DFT results

r²SCAN+rVV10 gives Cs$_2$(SH)I (space group P2$_1$/m, No. 11) a Cs 5p orbital occupancy per atom of 6.0, an occupied Cs 5p band center relative to the valence band maximum of -7.68 eV, a H 1s orbital occupancy per atom of 0.9, an occupied H 1s band center relative to the valence band maximum of -7.52 eV, a S 3p orbital occupancy per atom of 5.0 and an occupied S 3p band center relative to the valence band maximum of -0.97 eV. DFT-r2SCAN gives strontium palladium silicide (Sr$_3$Pd$_4$Si$_2$) (space group C2/m, No. 12) (remark: metallic, and in good metals electrons carry most of the heat) a Pugh's ratio B/G of 3.11, a longitudinal wave velocity of 4.01 km/s, a transverse sound velocity of 1.90 km/s, a mean sound speed of 2.14 km/s, a θ$_{Debye}$ of 226 K and an amorphous limit of the lattice thermal conductivity of 0.55 W/m·K. DFT-r2SCAN predicts that LaRhPdSbAs (space group P4/nmm, No. 129) has an interband ε$_2$ at 3 eV of 10 and an interband ε$_2$ at 5 eV of 8.2. GW (G₀W₀@HSE06) gives CuIn$_2$PS$_2$ (space group I-4m2, No. 119) a quasiparticle weight at the valence band maximum of 0.74 and a quasiparticle weight at the conduction band minimum of 0.80. r²SCAN+rVV10 gives La6Sn2NF (space group Fm-3m) a La 5d contribution to N(E$_F$) in states per eV per La atom of 1.12, a La 4f contribution to N(E$_F$) in states per eV per La atom of 0.20, a Sn 5s contribution to N(E$_F$) in states per eV per Sn atom of 0.012, a Sn 5p contribution to N(E$_F$) in states per eV per Sn atom of 0.32, a N 2p contribution to N(E$_F$) in states per eV per N atom of 0.085 and a F 2p contribution to N(E$_F$) in states per eV per F atom of 0.043. DFT-r2SCAN gives La$_3$GdO$_4$Cl$_4$ (space group Pmm2, No. 25) a ⟨μ$_{spin}$(Gd)⟩ including induced moments of 7 Bohr magnetons. DFT-r2SCAN predicts that BaPd12Ge6 (space group R-3m) has a ρλ figure of merit along the worst transport axis of 23.4 ×10⁻¹⁶ Ω m². DFT-r2SCAN predicts that the Mössbauer hyperfine parameters of 121Sb in niobium antimonide (NbSb$_2$) (space group I4/mcm, No. 140) has a Sb isomer shift relative to InSb of 0.00 mm/s, a Sb quadrupole coupling constant of 5.51 mm/s, a principal EFG component V$_{zz}$ at the Sb site of -12.6 ×10²¹ V/m² and an EFG asymmetry (Sb) of 0.87. DFT-r2SCAN gives the Ta-Pd-Pt compound TaPd$_5$Pt$_2$ (space group Pbam, No. 55) a ħω_p of 3.60 eV, a v$_F$,rms of 3.31 ×10⁵ m/s, an electrical resistivity times electron MFP of 14.8 ×10⁻¹⁶ Ω m², a smallest intraband plasma frequency of 2.92 eV, a maximum plasma energy ħω_p of 4.46 eV and a ρλ product along the best axis of 11.5 ×10⁻¹⁶ Ω m². DFT-r2SCAN gives lanthanum indium germanide (LaInGe) (space group Cmcm, No. 63) a shortest In–Ge distance of 3.02 Å and a shortest La–Ge distance of 3.16 Å. DFT-r2SCAN gives calcium iridium boride (Ca$_3$Ir$_8$B$_6$) (space group Fmmm, No. 69) a shortest Ir–B distance of 2.12 Å, a shortest Ca–B distance of 2.97 Å and a minimum Ca–Ca interatomic distance of 3.06 Å. DFT-r2SCAN gives the Ba-In-Ga compound BaIn$_3$Ga (space group Cmcm, No. 63) a Ba 5d contribution to N(E$_F$) in states per eV per Ba atom of 0.15, an In 5s contribution to N(E$_F$) in states per eV per In atom of 0.039, an In 5p contribution to N(E$_F$) in states per eV per In atom of 0.14, a Ga 4s contribution to N(E$_F$) in states per eV per Ga atom of 0.011 and a Ga 4p contribution to N(E$_F$) in states per eV per Ga atom of 0.17. DFT-r2SCAN predicts that the Ca-Pd-In compound Ca$_{11}$Pd$_4$In$_9$ (space group Cmmm, No. 65) has a Ca 3d contribution to N(E$_F$) in states per eV per Ca atom of 0.41, a Pd 4d contribution to N(E$_F$) in states per eV per Pd atom of 0.17, an In 5s contribution to N(E$_F$) in states per eV per In atom of 0.039 and an In 5p contribution to N(E$_F$) in states per eV per In atom of 0.79. r²SCAN+rVV10 gives Ba4PaN4 (space group C2/m) a shortest Pa–N distance of 2.21 Å and a shortest Ba–N distance of 2.56 Å. DFT-r2SCAN predicts that the Ti-V-In compound Ti$_2$V$_2$In (space group I4/mmm, No. 139) has a logarithmic derivative of the magnetic moment with respect to volume of 2.47 and an incompressibility K of 109 GPa. DFT-r2SCAN predicts that Na4MgGe2Se6 (space group C2) has a principal EFG component V$_{zz}$ at the Mg site of 0.20 ×10²¹ V/m², an EFG asymmetry (Mg) of 0.93, a modulus of the magnesium nuclear quadrupole coupling e²Qq/h of 0.983 MHz, a position of the highest-frequency peak in the magnesium NQR spectrum of 0.263 MHz, a principal EFG component V$_{zz}$ at the Ge site of -5.68 ×10²¹ V/m² and an EFG asymmetry (Ge) of 0.05.